DFT results

1. amorphous SiO2 with 4.1 OH per nm², C atom (bonded to 3 H and O; one of 4 alike) of intact adsorbed Hf(OMe)4, coverage 0.69 per nm²: PBEsol ΔSCF on r²SCAN+rVV10 geometries (remark: not checked against measurements; one small patch, and a learned potential made the glass; the surface is metastable, as it has a lower form) C 1s ΔBE vs. C bonded to 3 H and O in Hf(OMe)4 gas -0.34 eV